Computed values

With r²SCAN, we obtain for substitutional Cd on the Cu site in CuRb2Se4Ta (#2) (site fraction 1/4) an a-axis lattice constant of 5.825 angstrom, a b of 7.676 angstrom, a cell length c of 12.78 angstrom, a mean dopant–neighbour distance over the 4 closest atoms of 2.662 angstrom and a volumetric strain based on volume per atom of 2.105 %.